DFT results

trigonal Rb3P2Cl9 (P-3m1) was studied in r2SCAN+rVV10, where its average QTAIM atomic volume of Rb equals 27.2 Å³, its average QTAIM atomic volume of P equals 12.1 Å³ and its average QTAIM atomic volume of Cl equals 29.4 Å³.
Within r2SCAN+rVV10, triclinic C7H5NdO7S (P-1) (remark: 4f levels left out) is found to have an E_above_hull of 161 meV atom⁻¹ and a ρ of 2.80 g/cm^3.